DFT results

crystal	symmetry	case	theory	remark	result
alpha-Al2O3	R-3c	interstitial Ag, net spin 2 μB at charge +3 and 1 μB at charge +2	DFT-r2SCAN	the same atoms are lower as another defect; such energies were too low in their lab check	photon energy of vertical emission on electron capture at charge +3, if radiative 5.53 eV; vertical optical transition energy for hole ionization at q = +3 1.62 eV
cubic yttrium(III) oxide	Ia-3	Ni at the Y position (Ni_{Y}), 6-coordinate Y site, mean Y–O bond length 2.28 Å, spin-only moments 2 μB (charge -1) and 1 μB (charge -2), charge -2 in a higher-lying local minimum	HISS	a lower electronic state was found; the host also self-traps holes; such values missed their lab check	vertical emission energy for radiative capture of a hole by the defect in charge state -2 3.47 eV